Calculated properties

crystal	system	functional	remark	length of the activated jump [Å]	greatest start-to-end displacement of an atom of the glass matrix in the activated hop [Å]	migration energy Em for that individual jump from its shallower side, computed with coarser settings [eV]	saddle-point energy of that single hop relative to its lower-energy endpoint (lower-precision settings) [eV]
amorphous Zr2Al2O7	one Ar atom, at one cell's bottleneck, in a ring of 4 Al, 1 Zr and 5 O atoms, centred 1.76 Å from the nearest atom of the undisturbed glass, closest contact Ar to O 2.34 Å	r2SCAN+rVV10	a learned potential made the glass; bonds of the glass change; a lower path may be missing	6.3	0.7	2.47	3.47
a-ZrSiO₄	one Kr atom, at one cell's bottleneck, in a ring of 1 Zr, 6 Si and 7 O atoms, centred 1.67 Å from the nearest atom of the undisturbed glass, closest contact Kr to O 2.67 Å	r2SCAN+rVV10	a learned potential made the glass	5.6	1.1	0.80	3.07